Calculated properties

With GGA-PBEsol, we obtain for Cs2UBr6 (Fm-3m) a formation energy per atom of -1.70 eV per atom.

Calculations on Sn2SO5 (P-421c) with LDA (remark: doubtful: it includes the strain energy of another functional's geometry) yield a formation energy per atom of -1.68 eV per atom.

Calculations on TaFe2B (Cmcm) with LDA (remark: doubtful: it includes the strain energy of another functional's geometry) yield a formation energy per atom of -0.50 eV per atom.

Calculations on In6S2Se2Te5 (C2/m) with r2SCAN+D3(BJ) yield a formation energy per atom of -0.51 eV per atom.

With HSE06, we obtain for C5FeO5 (C2/c) (remark: doubtful: it includes the strain energy of another functional's geometry) a formation energy per atom of -0.59 eV per atom.

Calculations on Ru2PdNi3GeSi2 (Ama2) with r²SCAN yield a formation energy per atom of -0.44 eV per atom.

With GGA-PBEsol, we obtain for Pb3MnBi2O9 (P-3m1) a formation energy per atom of -1.11 eV per atom.

With LDA, we obtain for Sn3TeSe5 (R3) (remark: doubtful: it includes the strain energy of another functional's geometry) a formation energy per atom of -0.28 eV per atom.